[DFT-r2SCAN] tetragonal La3V2N6 [I4/mmm, tetragonal]: (1/ρ)(dρ/dT) at 300 K = 0.44 % per K, electrical resistivity at 77 K = 6.4 μΩ cm, lowest 8 nm nanowire resistivity among the three axes at 300 K = 64 μΩ cm, current-weighted average electron MFP ⟨ℓ⟩ at 300 K = 4.8 nm, transport relaxation time τ_tr (Drude model, 300 K) = 10 fs, Wiedemann–Franz estimate of κ_e at T = 300 K = 10 W m⁻¹ K⁻¹
[DFT-r2SCAN] tetragonal TaB2 [I41/amd, tetragonal]: (1/ρ)(dρ/dT) at 300 K = 0.44 % per K, electrical resistivity at 77 K = 1.1 μΩ cm, lowest 8 nm nanowire resistivity among the three axes at 300 K = 16 μΩ cm, current-weighted average electron MFP ⟨ℓ⟩ at 300 K = 7.0 nm, transport relaxation time τ_tr (Drude model, 300 K) = 6.7 fs, Wiedemann–Franz estimate of κ_e at T = 300 K = 80 W m⁻¹ K⁻¹
[PBEsol+SOC] tetragonal LaAu2Si2 [I4/mmm, tetragonal]: (1/ρ)(dρ/dT) at 300 K = 0.36 % per K, electrical resistivity at 77 K = 3.4 μΩ cm, lowest 8 nm nanowire resistivity among the three axes at 300 K = 34 μΩ cm, current-weighted average electron MFP ⟨ℓ⟩ at 300 K = 10 nm, transport relaxation time τ_tr (Drude model, 300 K) = 12 fs, Wiedemann–Franz estimate of κ_e at T = 300 K = 41 W m⁻¹ K⁻¹
[DFT-r2SCAN] hexagonal DyZn5 [P6/mmm, hexagonal]: (1/ρ)(dρ/dT) at 300 K = 0.35 % per K, electrical resistivity at 77 K = 3.5 μΩ cm, lowest 8 nm nanowire resistivity among the three axes at 300 K = 22 μΩ cm, current-weighted average electron MFP ⟨ℓ⟩ at 300 K = 8.7 nm, transport relaxation time τ_tr (Drude model, 300 K) = 9.8 fs, Wiedemann–Franz estimate of κ_e at T = 300 K = 42 W m⁻¹ K⁻¹
[DFT-r2SCAN] D022 TiAl3: (1/ρ)(dρ/dT) at 300 K = 0.42 % per K, electrical resistivity at 77 K = 0.65 μΩ cm, lowest 8 nm nanowire resistivity among the three axes at 300 K = 27 μΩ cm, current-weighted average electron MFP ⟨ℓ⟩ at 300 K = 16 nm, transport relaxation time τ_tr (Drude model, 300 K) = 26 fs, Wiedemann–Franz estimate of κ_e at T = 300 K = 77 W m⁻¹ K⁻¹
[DFT-r2SCAN] tetragonal Co2Pd2AsP [P4mm, tetragonal]: (1/ρ)(dρ/dT) at 300 K = 0.36 % per K, electrical resistivity at 77 K = 4.8 μΩ cm, lowest 8 nm nanowire resistivity among the three axes at 300 K = 73 μΩ cm, current-weighted average electron MFP ⟨ℓ⟩ at 300 K = 14 nm, transport relaxation time τ_tr (Drude model, 300 K) = 27 fs, Wiedemann–Franz estimate of κ_e at T = 300 K = 27 W m⁻¹ K⁻¹
[PBEsol+SOC] tetragonal Zr2Sb [I4/mmm, tetragonal]: (1/ρ)(dρ/dT) at 300 K = 0.36 % per K, electrical resistivity at 77 K = 8.1 μΩ cm, lowest 8 nm nanowire resistivity among the three axes at 300 K = 57 μΩ cm, current-weighted average electron MFP ⟨ℓ⟩ at 300 K = 3.8 nm, transport relaxation time τ_tr (Drude model, 300 K) = 7.8 fs, Wiedemann–Franz estimate of κ_e at T = 300 K = 15 W m⁻¹ K⁻¹
[PBEsol+SOC] L12 LaSn3: (1/ρ)(dρ/dT) at 300 K = 0.34 % per K, electrical resistivity at 77 K = 4.7 μΩ cm, lowest 8 nm nanowire resistivity among the three axes at 300 K = 36 μΩ cm, current-weighted average electron MFP ⟨ℓ⟩ at 300 K = 5.2 nm, transport relaxation time τ_tr (Drude model, 300 K) = 5.2 fs, Wiedemann–Franz estimate of κ_e at T = 300 K = 34 W m⁻¹ K⁻¹
[DFT-r2SCAN] tetragonal PrAgSb2 [P4/nmm, tetragonal]: (1/ρ)(dρ/dT) at 300 K = 0.35 % per K, electrical resistivity at 77 K = 4.8 μΩ cm, lowest 8 nm nanowire resistivity among the three axes at 300 K = 41 μΩ cm, current-weighted average electron MFP ⟨ℓ⟩ at 300 K = 11 nm, transport relaxation time τ_tr (Drude model, 300 K) = 9.5 fs, Wiedemann–Franz estimate of κ_e at T = 300 K = 30 W m⁻¹ K⁻¹
[DFT-r2SCAN] tetragonal LaOsGe3 [I4mm, tetragonal]: (1/ρ)(dρ/dT) at 300 K = 0.36 % per K, electrical resistivity at 77 K = 5.6 μΩ cm, lowest 8 nm nanowire resistivity among the three axes at 300 K = 35 μΩ cm, current-weighted average electron MFP ⟨ℓ⟩ at 300 K = 6.6 nm, transport relaxation time τ_tr (Drude model, 300 K) = 11 fs, Wiedemann–Franz estimate of κ_e at T = 300 K = 22 W m⁻¹ K⁻¹
[DFT-r2SCAN] orthorhombic TiRhPdCu [Pmmm, orthorhombic]: (1/ρ)(dρ/dT) at 300 K = 0.37 % per K, electrical resistivity at 77 K = 1.8 μΩ cm, lowest 8 nm nanowire resistivity among the three axes at 300 K = 36 μΩ cm, current-weighted average electron MFP ⟨ℓ⟩ at 300 K = 27 nm, transport relaxation time τ_tr (Drude model, 300 K) = 45 fs, Wiedemann–Franz estimate of κ_e at T = 300 K = 51 W m⁻¹ K⁻¹
[PBEsol+SOC] orthorhombic BaSr2Al2Sn2 [Immm, orthorhombic]: (1/ρ)(dρ/dT) at 300 K = 0.35 % per K, electrical resistivity at 77 K = 12 μΩ cm, lowest 8 nm nanowire resistivity among the three axes at 300 K = 54 μΩ cm, current-weighted average electron MFP ⟨ℓ⟩ at 300 K = 7.5 nm, transport relaxation time τ_tr (Drude model, 300 K) = 15 fs, Wiedemann–Franz estimate of κ_e at T = 300 K = 11 W m⁻¹ K⁻¹
[PBEsol+SOC] tetragonal BaRuIrGe2 [I-4m2, tetragonal]: (1/ρ)(dρ/dT) at 300 K = 0.36 % per K, electrical resistivity at 77 K = 4.1 μΩ cm, lowest 8 nm nanowire resistivity among the three axes at 300 K = 24 μΩ cm, current-weighted average electron MFP ⟨ℓ⟩ at 300 K = 9.5 nm, transport relaxation time τ_tr (Drude model, 300 K) = 18 fs, Wiedemann–Franz estimate of κ_e at T = 300 K = 32 W m⁻¹ K⁻¹
[DFT-r2SCAN] tetragonal Zr2Pd3Cu [P4mm, tetragonal]: (1/ρ)(dρ/dT) at 300 K = 0.35 % per K, electrical resistivity at 77 K = 2.0 μΩ cm, lowest 8 nm nanowire resistivity among the three axes at 300 K = 27 μΩ cm, current-weighted average electron MFP ⟨ℓ⟩ at 300 K = 19 nm, transport relaxation time τ_tr (Drude model, 300 K) = 27 fs, Wiedemann–Franz estimate of κ_e at T = 300 K = 65 W m⁻¹ K⁻¹
[DFT-r2SCAN] CsCl-type RhBe: (1/ρ)(dρ/dT) at 300 K = 0.40 % per K, electrical resistivity at 77 K = 0.72 μΩ cm, lowest 8 nm nanowire resistivity among the three axes at 300 K = 12 μΩ cm, current-weighted average electron MFP ⟨ℓ⟩ at 300 K = 9.8 nm, transport relaxation time τ_tr (Drude model, 300 K) = 10 fs, Wiedemann–Franz estimate of κ_e at T = 300 K = 120 W m⁻¹ K⁻¹
[DFT-r2SCAN] trigonal ErAl2Ge2 [P-3m1, trigonal]: (1/ρ)(dρ/dT) at 300 K = 0.36 % per K, electrical resistivity at 77 K = 2.9 μΩ cm, lowest 8 nm nanowire resistivity among the three axes at 300 K = 22 μΩ cm, current-weighted average electron MFP ⟨ℓ⟩ at 300 K = 10 nm, transport relaxation time τ_tr (Drude model, 300 K) = 12 fs, Wiedemann–Franz estimate of κ_e at T = 300 K = 43 W m⁻¹ K⁻¹
[DFT-r2SCAN] orthorhombic Ti3SiC [Cmcm, orthorhombic]: (1/ρ)(dρ/dT) at 300 K = 0.43 % per K, electrical resistivity at 77 K = 2.2 μΩ cm, lowest 8 nm nanowire resistivity among the three axes at 300 K = 20 μΩ cm, current-weighted average electron MFP ⟨ℓ⟩ at 300 K = 4.6 nm, transport relaxation time τ_tr (Drude model, 300 K) = 12 fs, Wiedemann–Franz estimate of κ_e at T = 300 K = 26 W m⁻¹ K⁻¹
[PBEsol+SOC] hcp Hf: (1/ρ)(dρ/dT) at 300 K = 0.35 % per K, electrical resistivity at 77 K = 6.9 μΩ cm, lowest 8 nm nanowire resistivity among the three axes at 300 K = 46 μΩ cm, current-weighted average electron MFP ⟨ℓ⟩ at 300 K = 4.6 nm, transport relaxation time τ_tr (Drude model, 300 K) = 8.7 fs, Wiedemann–Franz estimate of κ_e at T = 300 K = 22 W m⁻¹ K⁻¹
[DFT-r2SCAN] β-MoGe2 [I4/mmm, tetragonal]: (1/ρ)(dρ/dT) at 300 K = 0.38 % per K, electrical resistivity at 77 K = 2.9 μΩ cm, lowest 8 nm nanowire resistivity among the three axes at 300 K = 39 μΩ cm, current-weighted average electron MFP ⟨ℓ⟩ at 300 K = 23 nm, transport relaxation time τ_tr (Drude model, 300 K) = 39 fs, Wiedemann–Franz estimate of κ_e at T = 300 K = 27 W m⁻¹ K⁻¹
[DFT-r2SCAN] Y3Mg3PdGe2 [P-62m]: (1/ρ)(dρ/dT) at 300 K = 0.36 % per K, electrical resistivity at 77 K = 6.6 μΩ cm, lowest 8 nm nanowire resistivity among the three axes at 300 K = 38 μΩ cm, current-weighted average electron MFP ⟨ℓ⟩ at 300 K = 10 nm, transport relaxation time τ_tr (Drude model, 300 K) = 20 fs, Wiedemann–Franz estimate of κ_e at T = 300 K = 17 W m⁻¹ K⁻¹
[DFT-r2SCAN] orthorhombic LaPd [Cmcm, orthorhombic]: (1/ρ)(dρ/dT) at 300 K = 0.34 % per K, electrical resistivity at 77 K = 5.1 μΩ cm, lowest 8 nm nanowire resistivity among the three axes at 300 K = 27 μΩ cm, current-weighted average electron MFP ⟨ℓ⟩ at 300 K = 5.6 nm, transport relaxation time τ_tr (Drude model, 300 K) = 9.1 fs, Wiedemann–Franz estimate of κ_e at T = 300 K = 32 W m⁻¹ K⁻¹
[DFT-r2SCAN] CaPdZnSi2 [I-4m2]: (1/ρ)(dρ/dT) at 300 K = 0.38 % per K, electrical resistivity at 77 K = 1.6 μΩ cm, lowest 8 nm nanowire resistivity among the three axes at 300 K = 25 μΩ cm, current-weighted average electron MFP ⟨ℓ⟩ at 300 K = 14 nm, transport relaxation time τ_tr (Drude model, 300 K) = 16 fs, Wiedemann–Franz estimate of κ_e at T = 300 K = 65 W m⁻¹ K⁻¹
[DFT-r2SCAN] HoAu2 [I4/mmm]: (1/ρ)(dρ/dT) at 300 K = 0.34 % per K, electrical resistivity at 77 K = 2.1 μΩ cm, lowest 8 nm nanowire resistivity among the three axes at 300 K = 22 μΩ cm, current-weighted average electron MFP ⟨ℓ⟩ at 300 K = 17 nm, transport relaxation time τ_tr (Drude model, 300 K) = 19 fs, Wiedemann–Franz estimate of κ_e at T = 300 K = 74 W m⁻¹ K⁻¹
[PBEsol+SOC] B2 CaHg: (1/ρ)(dρ/dT) at 300 K = 0.34 % per K, electrical resistivity at 77 K = 4.1 μΩ cm, lowest 8 nm nanowire resistivity among the three axes at 300 K = 24 μΩ cm, current-weighted average electron MFP ⟨ℓ⟩ at 300 K = 7.1 nm, transport relaxation time τ_tr (Drude model, 300 K) = 8.8 fs, Wiedemann–Franz estimate of κ_e at T = 300 K = 41 W m⁻¹ K⁻¹
[DFT-r2SCAN] hexagonal La3NiPd2Sn3 [P-62m, hexagonal]: (1/ρ)(dρ/dT) at 300 K = 0.35 % per K, electrical resistivity at 77 K = 8.5 μΩ cm, lowest 8 nm nanowire resistivity among the three axes at 300 K = 36 μΩ cm, current-weighted average electron MFP ⟨ℓ⟩ at 300 K = 14 nm, transport relaxation time τ_tr (Drude model, 300 K) = 29 fs, Wiedemann–Franz estimate of κ_e at T = 300 K = 17 W m⁻¹ K⁻¹
[DFT-r2SCAN] tetragonal Nb2Ni [I4/mcm, tetragonal]: (1/ρ)(dρ/dT) at 300 K = 0.36 % per K, electrical resistivity at 77 K = 8.7 μΩ cm, lowest 8 nm nanowire resistivity among the three axes at 300 K = 53 μΩ cm, current-weighted average electron MFP ⟨ℓ⟩ at 300 K = 1.8 nm, transport relaxation time τ_tr (Drude model, 300 K) = 5.5 fs, Wiedemann–Franz estimate of κ_e at T = 300 K = 13 W m⁻¹ K⁻¹
[PBEsol+SOC] rhombohedral TiTe2 [R-3m, rhombohedral]: (1/ρ)(dρ/dT) at 300 K = 0.35 % per K, electrical resistivity at 77 K = 11 μΩ cm, lowest 8 nm nanowire resistivity among the three axes at 300 K = 55 μΩ cm, current-weighted average electron MFP ⟨ℓ⟩ at 300 K = 3.8 nm, transport relaxation time τ_tr (Drude model, 300 K) = 7.1 fs, Wiedemann–Franz estimate of κ_e at T = 300 K = 12 W m⁻¹ K⁻¹
[DFT-r2SCAN] orthorhombic Ca2Rh5B4 [Fmmm, orthorhombic]: (1/ρ)(dρ/dT) at 300 K = 0.42 % per K, electrical resistivity at 77 K = 4.9 μΩ cm, lowest 8 nm nanowire resistivity among the three axes at 300 K = 59 μΩ cm, current-weighted average electron MFP ⟨ℓ⟩ at 300 K = 6.0 nm, transport relaxation time τ_tr (Drude model, 300 K) = 8.9 fs, Wiedemann–Franz estimate of κ_e at T = 300 K = 17 W m⁻¹ K⁻¹
[DFT-r2SCAN] tetragonal ZrRhIn5 [P4/mmm, tetragonal]: (1/ρ)(dρ/dT) at 300 K = 0.35 % per K, electrical resistivity at 77 K = 4.0 μΩ cm, lowest 8 nm nanowire resistivity among the three axes at 300 K = 30 μΩ cm, current-weighted average electron MFP ⟨ℓ⟩ at 300 K = 8.8 nm, transport relaxation time τ_tr (Drude model, 300 K) = 9.9 fs, Wiedemann–Franz estimate of κ_e at T = 300 K = 36 W m⁻¹ K⁻¹
[DFT-r2SCAN] orthorhombic Cu3Ag [Pmma, orthorhombic]: (1/ρ)(dρ/dT) at 300 K = 0.36 % per K, electrical resistivity at 77 K = 0.40 μΩ cm, lowest 8 nm nanowire resistivity among the three axes at 300 K = 11 μΩ cm, current-weighted average electron MFP ⟨ℓ⟩ at 300 K = 34 nm, transport relaxation time τ_tr (Drude model, 300 K) = 28 fs, Wiedemann–Franz estimate of κ_e at T = 300 K = 310 W m⁻¹ K⁻¹
[PBEsol+SOC] A15 Mo3Pt: (1/ρ)(dρ/dT) at 300 K = 0.35 % per K, electrical resistivity at 77 K = 12 μΩ cm, lowest 8 nm nanowire resistivity among the three axes at 300 K = 73 μΩ cm, current-weighted average electron MFP ⟨ℓ⟩ at 300 K = 1.8 nm, transport relaxation time τ_tr (Drude model, 300 K) = 3.5 fs, Wiedemann–Franz estimate of κ_e at T = 300 K = 11 W m⁻¹ K⁻¹
[DFT-r2SCAN] tetragonal AlTiN2 [P4/mmm, tetragonal]: (1/ρ)(dρ/dT) at 300 K = 0.43 % per K, electrical resistivity at 77 K = 1.2 μΩ cm, lowest 8 nm nanowire resistivity among the three axes at 300 K = 20 μΩ cm, current-weighted average electron MFP ⟨ℓ⟩ at 300 K = 8.8 nm, transport relaxation time τ_tr (Drude model, 300 K) = 10 fs, Wiedemann–Franz estimate of κ_e at T = 300 K = 55 W m⁻¹ K⁻¹